the first transition state in the aqueous cleavage of the Si-O bond of SiF3-OZr(OH)3 (a cluster model of a silicate of Zr) by water, 3 further explicit waters, in pure water, associative path; at this point: Si-O forms and H transfer by B3LYP-D4/C-PCM -> Si–O_LG distance (LG: leaving group) 1.609 Å, magnitude of the imaginary vibrational frequency 567 1/cm, silicon–oxygen separation along the forming bond 1.903 Å, angle between the incoming and leaving groups at the reaction center 89 deg
first intermediate in the aqueous cleavage of the Si-O bond of Si(OH)3-OB(OH)3⁻ (a cluster model of borosilicate glass) by HF with HCl, 3 further explicit waters, etchant at 1 mol/L, its parts already together, associative path; at this point: adduct by B3LYP-D4/C-PCM -> Si–O_LG distance (LG: leaving group) 1.655 Å, Si–F distance to the incoming group 1.733 Å, angle between the newly formed bond and the leaving-group bond 91 deg
second intermediate in the aqueous cleavage of the Si-O bond of Si(OH)2F-OSi(OH)3 (a cluster model of SiO2) by water, 2 further explicit waters, in pure water, associative path; at this point: adduct by B3LYP-D4/C-PCM -> Si–O_LG distance (LG: leaving group) 1.723 Å
intermediate in the aqueous cleavage of the Si-O bond of Si(OH)3-OB(OH)2 (a cluster model of borosilicate glass) by HO2⁻ (keeping its O-O bond), 3 further explicit waters, etchant at 1 mol/L, associative path; at this point: adduct by B3LYP-D4/C-PCM -> Si–O_LG distance (LG: leaving group) 1.725 Å
gaseous Si(OMe)3(dmae), name: (2-dimethylaminoethoxy)trimethoxysilane by ωB97X-D3(BJ) -> Si–O distance (center to ligand) 1.632 Å, r(Si-N) 3.059 Å, smallest angle between Si–N and Si–O bonds at the same Si atom 70 deg, largest N–Si–O bond angle 172 deg, min ∠O-Si-O 104 deg, largest ∠O–Si–O 117 deg
the fourth transition state in the aqueous cleavage of the Si-O bond of Si(OH)3-OSi(OH)3 (a cluster model of SiO2) by HF, 1 further explicit water, etchant at 1 mol/L, associative path; at this point: Si-O breaks by B3LYP-D4/C-PCM -> Si–O_LG distance (LG: leaving group) 2.222 Å, magnitude of the imaginary vibrational frequency 127 1/cm
first intermediate in the aqueous cleavage of the Si-O bond of Si(OH)3-OGe(OH)3 (a cluster model of SiGe's oxide) by HF with HCl, 3 further explicit waters, etchant at 1 mol/L, its parts already together, associative path; at this point: adduct by B3LYP-D4/C-PCM -> Si–O_LG distance (LG: leaving group) 1.726 Å, Si–F distance to the incoming group 1.731 Å, angle between the newly formed bond and the leaving-group bond 177 deg
second transition state in the aqueous cleavage of the Si-O bond of Si(OSiH3)(OH)2-OH (a cluster model of SiO2) by F⁻ with NH4⁺, 3 further explicit waters, etchant at 1 mol/L, its parts already together, associative path; at this point: 2 H transfers by B3LYP-D4/C-PCM -> Si–O_LG distance (LG: leaving group) 1.785 Å, magnitude of the imaginary vibrational frequency 1034 1/cm
the third transition state in the aqueous cleavage of the Si-O bond of Si(OSiH3)(OH)2-OH (a cluster model of SiO2) by H2PO4⁻, 3 further explicit waters, etchant at 1 mol/L, associative path; at this point: Si-O breaks by B3LYP-D4/C-PCM -> Si–O_LG distance (LG: leaving group) 2.254 Å, magnitude of the imaginary vibrational frequency 114 1/cm
the first intermediate in the aqueous cleavage of the Si-O bond of SiF-O at a corner of the prism Si6O9, on the edge between its two triangles, whose other corners bear H (a cluster model of SiO2) by acid hydrolysis with H3O⁺, 3 further explicit waters, etchant at 1 mol/L, associative path; at this point: adduct by B3LYP-D4/C-PCM -> Si–O_LG distance (LG: leaving group) 1.654 Å
second transition state in the aqueous cleavage of the Si-O bond of Si(OH)3-OH by acid hydrolysis with H3O⁺, 2 further explicit waters, etchant at 1 mol/L, associative path; at this point: Si-O breaks and H transfer by B3LYP-D4/C-PCM -> Si–O_LG distance (LG: leaving group) 2.089 Å, magnitude of the imaginary vibrational frequency 444 1/cm
the second transition state in the aqueous cleavage of the Si-O bond of SiF3-OB(OH)2 (a cluster model of borosilicate glass) by acid hydrolysis with H3O⁺, 3 further explicit waters, etchant at 1 mol/L, associative path; at this point: H transfer by B3LYP-D4/C-PCM -> Si–O_LG distance (LG: leaving group) 1.639 Å, magnitude of the imaginary vibrational frequency 542 1/cm
the third transition state in the aqueous cleavage of the Si-O bond of Si(CH3)F2-OSiH3 (a cluster model of a low-k organosilicate) by HF2⁻, 3 further explicit waters, etchant at 1 mol/L, associative path; at this point: Si-O breaks by B3LYP-D4/C-PCM (remark: the vibrations don't confirm a saddle) -> Si–O_LG distance (LG: leaving group) 2.472 Å
the first transition state in the aqueous cleavage of the Si-O bond of Si(CF3)(OH)2-OSiH3 (a cluster model of a low-k film or a silane's monolayer) by H3PO4, 3 further explicit waters, etchant at 1 mol/L, associative path; at this point: Si-O forms by B3LYP-D4/C-PCM -> Si–O_LG distance (LG: leaving group) 1.628 Å, magnitude of the imaginary vibrational frequency 112 1/cm, silicon–oxygen separation along the forming bond 2.316 Å, angle between the incoming and leaving groups at the reaction center 82 deg
the first transition state in the aqueous cleavage of the Si-O bond of Si(OH)2F-OSi(OH)3 (a cluster model of SiO2) by H3PO4, 4 further explicit waters, etchant at 1 mol/L, associative path; at this point: Si-O forms and H transfer by B3LYP-D4/C-PCM -> Si–O_LG distance (LG: leaving group) 1.625 Å, magnitude of the imaginary vibrational frequency 136 1/cm, silicon–oxygen separation along the forming bond 2.244 Å, angle between the incoming and leaving groups at the reaction center 83 deg
the second intermediate in the aqueous cleavage of the Si-O bond of Si(OH)3-OB(OH)3⁻ (a cluster model of borosilicate glass) by two HF, 3 further explicit waters, etchant at 1 mol/L, its parts already together, associative path; at this point: adduct by B3LYP-D4/C-PCM -> Si–O_LG distance (LG: leaving group) 1.906 Å, Si–F distance to the incoming group 1.699 Å, angle between the newly formed bond and the leaving-group bond 176 deg